First-principles data

We ran r2SCAN on rhombohedral TaNbAuC in R3m and found that its C 2p PDOS per atom integrated over occupied states is 3.2 and its occupied C 2p band center relative to the Fermi level is -4.95 eV.
We ran r2SCAN on orthorhombic K2CuCl2F2 in Cmce and found that its m*h,∥c is 3.5 mₑ, its effective mass of holes in the b direction is 3.9 mₑ and its m*h,a is 20 mₑ.
We ran r2SCAN+rVV10 on tetragonal Tl2ReCl5F in I4mm and found that its average rhenium spin moment with its induced spin polarisation included is 3 μB.
We ran HSE06 on orthorhombic CeYS3 in Pnma and found that its calculated band-gap energy is 1.55 eV.
When Cs2LiAs in Cmcm is calculated with r2SCAN+rVV10 shifted to the HSE06 gap, the static refractive index n(0) is 2.48, the high-frequency dielectric constant ε∞ is 6.16, the optical constant n at 589 nm is 3.25, the Δn(λ → ∞) is 0.063, the birefringence at 589 nm is 0.295 and the threshold energy for direct absorption of 1 per micrometer is 1.96 eV.
We ran r2SCAN on orthorhombic Sc6SnSi2 in Immm and found that its average Bader charge of Sc is 1.10 e, its average Bader charge of Sn is -2.39 e and its average Bader charge of Si is -2.12 e.
We ran r2SCAN+rVV10 on monoclinic RbCuRuCl6 in C2 and found that its cell volume per atom is 27.0 Å³/atom.
When hexagonal TmFe4B in P6/mmm is calculated with r2SCAN, the σ_abs/V for a small spherical nanoparticle in water at λ = 400–700 nm is 15 μm²/μm³ and the σ_abs/V for a small spherical nanoparticle in water at λ = 700–1350 nm is 4.4 μm²/μm³.
When monoclinic TiNiPd in C2/m is calculated with r2SCAN, the reflectance at a wavelength of 450 nm is 57 %, the reflectance at a wavelength of 550 nm is 51 %, the reflectance at a wavelength of 633 nm is 50 % and the reflectance at a wavelength of 650 nm is 49 %.
We ran r2SCAN on monoclinic Pd3Pt2Sn2 in C2/m and found that its formation energy from the elements is -0.42 eV per atom.
We ran HSE06 on monoclinic KSrScSi2O7 in P21/c and found that its calculated band-gap energy is 6.75 eV.
We ran HSE06 on Na3LiU3Se8 in R-3m and found that its calculated Eg^dir is 2.21 eV.